Calculated properties

Crystal  System  Functional  Remark  BE(B 1s) relative to E_vac of the surface prior to adsorption (single-line experimental calibration) [eV]
α-cristobalite SiO2(101) with 4.9 Q³ silanols/nm²  B atom (in C6H19BHfN3O2; bonded to 2 O, and to O of the surface) of the adsorbed product of the step B-O-H* + Hf(NMe2)4 → B-O-Hf(NMe2)3* + HNMe2 (earlier: BCl3 binds at O-H and loses Cl as HCl, then H2O replaces the grafted group's Cl with OH, releasing HCl (twice)), surface coverage 0.61 nm⁻²  HSE06 ΔSCF on r2SCAN+rVV10 geometries  its lab check passed, but had no case like this; the product may have lower forms; less sure, as electrons probably drifted into a level that the hole pulls down  198.26